DFT results

Formula & Space group & Method & Result \\
\hline
cubic Nb₆ZnSn intermetallic & Pm-3 & DFT (PBE) & cell volume per atom 18.1 Å³/atom \\
La7Ni3 & P63mc & DFT (LDA) & density of electronic states g(E) within roughly 0.4 eV on either side of the Fermi level 1.184 states/eV per atom \\